Calculations on a neutral vacancy on the carbon sublattice in titanium carbosilicide (Ti<sub>3</sub>SiC<sub>2</sub>) [P6<sub>3</sub>/mmc, no. 194] (referenced to elemental C) with RPBE on rescaled r2SCAN geometries (remark: not checked against measurements) yield a formation enthalpy of 2.25 eV.